{"compound": "Cu2GaSe2I", "space_group": "I-4m2, #119", "method": "r2SCAN+rVV10", "calculated VBM–CBM gap [eV]": 0.33}
{"compound": "Gd2LuFeO6", "space_group": "P21/c, #14", "method": "DFT (r2SCAN)", "calculated E_g (direct) [eV]": 1.88}
{"compound": "Ta4C2N", "space_group": "P-3m1", "system": "no spin", "method": "DFT (r2SCAN)", "E_f [eV per atom]": -0.81}
{"compound": "RbLu2OF5", "space_group": "P3m1, #156", "method": "DFT (r2SCAN)", "total magnetic moment per atom [μB per atom]": 0.00}
{"compound": "RbLuF4", "space_group": "R-3m", "method": "DFT-PBEsol", "cell volume per atom [Å^3/atom]": 16.3}
{"compound": "Lu2CoGaO6", "space_group": "P31m, #157", "method": "r2SCAN+U", "calculated VBM–CBM gap [eV]": 0.00}
{"compound": "platinum triiodide (PtI3)", "space_group": "C2/c, #15", "method": "r2SCAN+rVV10", "cell volume per atom [Å^3/atom]": 33.2}
{"compound": "AgScSe2", "space_group": "P63mc, #186", "method": "r2SCAN+rVV10", "total magnetic moment per atom [μB per atom]": 0.00}
{"compound": "MnCu4Sn", "space_group": "F-43m, #216", "method": "DFT (r2SCAN)", "bulk elastic modulus [GPa]": 127}
{"compound": "TiVN2", "space_group": "R-3m, #166", "method": "DFT-PBE", "largest local moment [μB]": 0.68, "J_s [T]": 0.00, "spin polarization ratio at the Fermi energy (absolute value) [%]": 0.0, "energy gain of the FM state over the most stable alternative spin configuration [meV per magnetic atom]": -15}
{"compound": "CuIrTeSe3", "space_group": "P21, #4", "method": "DFT (r2SCAN)", "theoretical density [g/cm³]": 8.57, "crystal binding energy relative to isolated atoms [eV per atom]": 3.73}
{"compound": "copper chromate (CuCrO4)", "space_group": "Cmcm, #63", "method": "r2SCANh", "largest local moment [μB]": 0.74, "J_s [T]": 0.00, "energy gain of the FM state over the most stable alternative spin configuration [meV per magnetic atom]": -2}